Simulation summary

Crystal; System; Functional; Remark; Manganese 3d content of the orbital vacated by vertical electron removal [%]; Carbon 2p content of the orbital vacated by vertical electron removal [%]; Phosphorus 3p content of the orbital vacated by vertical electron removal [%]; RMS radius of the vertically ionized orbital [Å]
gaseous MnCp(CO)(PF3); name: carbonyl(cyclopentadienyl)(trifluorophosphine)manganese; ωB97M-V//ωB97X-D3(BJ); a ground state's spin is unsure; 83; 7; 4; 1.3